First-principles data

compound & space group & case & method & energy of formation [eV] \\
\hline
MoW4Ta & P21/m, no. 11 & neutral tungsten-on-molybdenum antisite defect (WMo), 24-atom supercell, referenced to the pure elements & MACE-MPA-0 (machine-learned potential) & 0.10 \\